Simulation summary

Q: What does r2SCAN meta-GGA give for YCuAl (C2/m) (on the lattice of YCuZn)?
A: The electron-phonon coupling constant λ is 0.461 and the electrons' mean free path at 300 K is 4.812 nm.

Q: What does r2SCAN meta-GGA give for BaTi2N3 (barium titanium nitride) (Immm)?
A: The electron-phonon coupling constant λ is 0.517 and the electrons' mean free path at 300 K is 4.534 nm.

Task: estimate the r2SCAN meta-GGA result for NbWAl intermetallic (Fmm2).
Answer: electron-phonon coupling constant λ 0.323 and electrons' mean free path at 300 K 6.750 nm

Q: What does GGA-PBEsol give for ZrSc (Pmma) (3 + 3 superlattice)?
A: The electron-phonon coupling constant λ is 0.657 and the electrons' mean free path at 300 K is 1.776 nm.

Q: What does GGA-PBEsol give for TiTaNbRh intermetallic (F-43m) (remark: doubtful: two programs disagree under PBEsol)?
A: The electron-phonon coupling constant λ is 0.375.

Task: estimate the r2SCAN meta-GGA result for Ti2LiAl3 intermetallic (Cmmm) (fixed Ti2ZnAl3 cell).
Answer: electron-phonon coupling constant λ 0.193 and electrons' mean free path at 300 K 10.01 nm

Task: estimate the GGA-PBEsol result for Zr2NbC2 (zirconium niobium carbide) (C2/c).
Answer: electron-phonon coupling constant λ 0.325 and electrons' mean free path at 300 K 7.102 nm

Q: What does r2SCAN meta-GGA give for Pt3Mg intermetallic (Cmmm)?
A: The electron-phonon coupling constant λ is 0.294 and the electrons' mean free path at 300 K is 10.52 nm.

Task: estimate the r2SCAN meta-GGA result for Sc3TiZn4 intermetallic (P4/mmm) (remark: doubtful).
Answer: electron-phonon coupling constant λ 0.319

Q: What does r2SCAN meta-GGA give for MgYScAl (F-43m)?
A: The electron-phonon coupling constant λ is 0.209 and the electrons' mean free path at 300 K is 7.379 nm.

Task: estimate the r2SCAN meta-GGA result for Rh7Pt intermetallic (Fm-3m).
Answer: electron-phonon coupling constant λ 0.424 and electrons' mean free path at 300 K 6.320 nm

Task: estimate the GGA-PBEsol result for B19 VPt (Pmma).
Answer: electron-phonon coupling constant λ 0.457 and electrons' mean free path at 300 K 5.049 nm